compound	symmetry	theory	result	lab value
GaB5P3As3	P3m1	r2SCAN	density 4.400 g/cm³; mean distance to the nearest neighbour 2.040 Å; lattice constant a 3.361 Å; lattice constant c 17.03 Å; mean distance from the B site to its 4 nearest neighbours 2.043 Å	-
Sr2FeTeO6	Fm-3m	PBEsol	density 5.904 g/cm³; mean distance to the nearest neighbour 2.163 Å; lattice constant a 7.997 Å; mean distance from the Te site to its 6 nearest neighbours 2.003 Å	-
Cd3SSe2	Immm	PBE	density 6.443 g/cm³; mean distance to the nearest neighbour 2.793 Å; lattice constant a 3.986 Å; lattice constant b 5.667 Å; lattice constant c 12.03 Å; mean distance from the Cd site to its 6 nearest neighbours 2.830 Å	-
LaBiFe2O6	R3	PBEsol	density 8.156 g/cm³; mean distance to the nearest neighbour 2.015 Å; lattice constant a 5.473 Å; lattice constant c 13.08 Å; mean distance from the La site to its 6 nearest neighbours 2.557 Å	-
Li3PSeS3	Ama2	PBE	density 2.275 g/cm³; mean distance to the nearest neighbour 2.234 Å; lattice constant a 8.024 Å; lattice constant b 8.027 Å; lattice constant c 10.29 Å	-
YMn2Ge2C	P4/mmm	PBE	density 7.062 g/cm³; mean distance to the nearest neighbour 2.254 Å; lattice constant a 3.919 Å; lattice constant c 5.452 Å; mean distance from the Y site to its 18 nearest neighbours 3.142 Å	-
Pb2Pd	I4/mmm	rev-vdW-DF2	density 11.79 g/cm³; mean distance to the nearest neighbour 2.965 Å; lattice constant a 3.395 Å; lattice constant c 12.73 Å; mean distance from the Pb site to its 4 nearest neighbours 2.965 Å	-
NiAs-type PtSb	-	PBE	density 12.29 g/cm³; mean distance to the nearest neighbour 2.789 Å; lattice constant a 4.221 Å; lattice constant c 5.548 Å; mean distance from the Pt site to its 8 nearest neighbours 2.797 Å	a = 4.138, c = 5.471 Å (NiAs type)
Ge7C	Amm2	PBEsol	density 5.397 g/cm³; mean distance to the nearest neighbour 2.241 Å; lattice constant a 3.832 Å; lattice constant b 7.687 Å; lattice constant c 10.87 Å; mean distance from the C site to its 4 nearest neighbours 2.152 Å	-
BaSrReSnO6	P3m1	PBE	density 4.943 g/cm³; mean distance to the nearest neighbour 2.110 Å; lattice constant a 5.861 Å; lattice constant c 7.066 Å; mean distance from the Re site to its 6 nearest neighbours 1.960 Å	-
Ti4Se3Te5	Pm	r2SCAN+D3(BJ)	density 5.733 g/cm³; mean distance to the nearest neighbour 2.633 Å; lattice constant a 6.381 Å; lattice constant b 3.669 Å; lattice constant c 13.30 Å; β of the conventional cell 97.44 °	-
Ru2PtNiAl4	R-3m	PBEsol	density 8.967 g/cm³; mean distance to the nearest neighbour 2.517 Å; lattice constant a 4.194 Å; lattice constant c 20.56 Å; mean distance from the Pt site to its 8 nearest neighbours 2.601 Å	-